Simulation summary

Q: What does DFT-r2SCAN give for CuVO₃ (copper vanadium oxide) [R3c, No. 161]?
A: The density is 5.45 g/cm³, the energy above competing phases is 62 meV/atom and the cohesive energy is 5.27 eV/atom.

Task: estimate the DFT-r2SCAN result for NaLiSr₂F₆ (sodium lithium strontium fluoride) [P2₁/c, No. 14].
Answer: density 4.02 g/cm³ and cohesive energy 4.87 eV/atom

Q: What does BEEF-vdW give for Cu3Au-type Pt₃Hf?
A: The density is 19.09 g/cm³ and the states at Fermi level is 0.06 per eV per atom.

Q: What does DFT-r2SCAN give for YFe₄Ge₂ (yttrium iron germanide) [P4₂/mnm, No. 136]?
A: The density is 7.14 g/cm³, the energy above competing phases is 69 meV/atom, the cohesive energy is 4.64 eV/atom and the states at Fermi level is 0.51 per eV per atom.

Q: What does r2SCAN+U give for CrRh₂VO₆ (chromium rhodium vanadium oxide) [P2₁, No. 4]?
A: The density is 6.79 g/cm³ and the energy above competing phases is 56 meV/atom.

Q: What does r2SCAN+U give for Mn₂OsVO₆ (manganese osmium vanadium oxide) [P1, No. 1]?
A: The density is 6.75 g/cm³.

Q: What does r2SCAN+U give for Co₈O₉ (cobalt oxide) [P-31m, No. 162]?
A: The density is 6.07 g/cm³.

Task: estimate the DFT-PBE result for Nb₄IrB₄ (niobium iridium boride) [C2/m, No. 12] (no spin).
Answer: density 9.44 g/cm³, cohesive energy 7.44 eV/atom and states at Fermi level 0.35 per eV per atom

Q: What does DFT-r2SCAN give for Rb₅KO₃ (rubidium potassium oxide) [Amm2, No. 38]?
A: The density is 4.14 g/cm³, the energy above competing phases is 29 meV/atom and the cohesive energy is 2.51 eV/atom.

Task: estimate the DFT-r2SCAN result for NaCs₆SbTe [Imm2, No. 44].
Answer: density 2.88 g/cm³, energy above competing phases 66 meV/atom and cohesive energy 1.70 eV/atom

Task: estimate the DFT-r2SCAN result for ThNiBe intermetallic [Pnma, No. 62].
Answer: density 9.94 g/cm³, cohesive energy 5.03 eV/atom and states at Fermi level 0.542 per eV per atom

Task: estimate the DFT-r2SCAN result for CaRu₂ intermetallic [Fd-3m, No. 227].
Answer: density 7.49 g/cm³, energy above competing phases 99 meV/atom, cohesive energy 4.79 eV/atom and states at Fermi level 0.86 per eV per atom